Calculated properties

According to r2SCAN meta-GGA, FeSiP6 (C2/m) has a CIE L* of 73, an a* (CIELAB colour) of 0.00, a color parameter b* of -2 and a CIELAB chroma of 2.